Calculations on Ag₂In₂GeO₆ in No. 12 with DFT (r2SCAN) yield a m_h* (harmonic average over directions) of 1.698 m_e, a G_VRH of 30.47 GPa, an aggregate Young's modulus Y (VRH) of 82.24 GPa, a Voigt-Reuss-Hill Poisson ratio ν_VRH of 0.350, a longitudinal sound velocity v_l (polycrystalline) of 4.558 km/s and a transverse elastic wave velocity in the polycrystal of 2.192 km/s.
With r2SCAN+D4, we obtain for a Bi_Si center in InSiTe₃ in No. 162 (dopant: Bi, 8.33%) (remark: doubtful) a total spin moment m_s of the cell of 0.500 Bohr magnetons and a maximum spin magnetic moment on a single atom of 0.095 Bohr magnetons.
Calculations on a N_O center (site 1 of 3) in åkermanite-type Sr₂CuSi₂O₇ (dopant: N, 7.14%) with TASK yield a total spin moment m_s of the cell of 2.99 Bohr magnetons and a maximum spin magnetic moment on a single atom of 0.730 Bohr magnetons.
With DFT (PBEsol), we obtain for Hf₃Ti₂NbCoSb₂ in No. 38 an electronic DOS in a window of about ±0.4 eV centered on the Fermi energy of 0.746 states/eV per atom, a G_VRH of 74.45 GPa, an aggregate Young's modulus Y (VRH) of 190.0 GPa, a highest Gamma-point phonon wavenumber of the calculated cell of 240.4 cm⁻¹, a ΔE_mix vs. P6̄2m Hf₃Ti₃CoSb₂ and P6̄2m Hf₃Nb₃CoSb₂ of -5.749 meV per atom and a Voigt-Reuss-Hill Poisson ratio ν_VRH of 0.276.
With r2SCAN+D4, we obtain for Sr2NF in Fd-3m an enthalpy of formation of -2.11 eV per atom.
With DFT (r2SCAN), we obtain for the (010) Mn₂Rh₃Si surface in No. 65 (18.9-Å-thick slab) (remark: doubtful: it includes the strain energy of another functional's geometry) a surface energy σ of 1.90 J/m^2.
With DFT (PBEsol), we obtain for a W_V center in NbVFe₂ in No. 123 (1 of 8 replaced) (remark: doubtful: it relaxed to a cell whose proportions differ from the given one's by over 8%) an electronic DOS in a window of about ±0.4 eV centered on the Fermi energy of 0.936 states/eV per atom, an electron spin polarization in an energy window around E_F of -4.56 %, a total spin moment m_s of the cell of 2.34 Bohr magnetons and a maximum spin magnetic moment on a single atom of 0.184 Bohr magnetons.
Calculations on the (0001) NiSnSb surface in No. 166 (21.1-Å-thick slab) with DFT (PBEsol) yield an electronic DOS in a window of about ±0.2 eV centered on the Fermi energy of 0.530 states/eV per atom.
Calculations on the (001) CaAuAl₂ surface in No. 63 (14.0-Å-thick slab) with HSEsol yield a computed bandgap energy of 0.00 eV.
Calculations on the (112̄0) Ru₃Ni surface in No. 187 (6.7-Å-thick slab) with DFT (PBEsol) yield an electron work function of 4.58 eV.
With rVV10, we obtain for a Caᵢ⁰ center in CaCuSn in No. 157 (relative to the pure elements, supercell of 27 atoms) (remark: doubtful: it includes the strain energy of another functional's geometry) a ΔE_f of 2.68 eV.
With DFT (PBEsol), we obtain for TaNbPt₁₄ in No. 123 an electronic DOS in a window of about ±0.4 eV centered on the Fermi energy of 0.886 states/eV per atom.
Calculations on the (100) BaCoSi₂ surface in No. 59 (9.7-Å-thick slab) with SevenNet-0 (machine-learned potential) yield a surface energy σ of 0.68 J/m^2.
Calculations on the (010) Nb₃WMo₆ surface in No. 11 (9.0-Å-thick slab) with PET-OMAD-S (machine-learned potential) yield a surface energy σ of 2.88 J/m^2.
Calculations on a Mg_In center (site 1 of 2) in CaIn₆Sn in No. 123 (1 of 24 replaced) with PET-MAD-S 1.6 (machine-learned potential) yield an energy of substitution of -0.03 eV.
Calculations on the (101̄0) Pb₂SnS₂Te surface in No. 164 (7.4-Å-thick slab) with SCAN+rVV10 (remark: doubtful: it includes the strain energy of another functional's geometry) yield a surface energy σ of 0.31 J/m^2.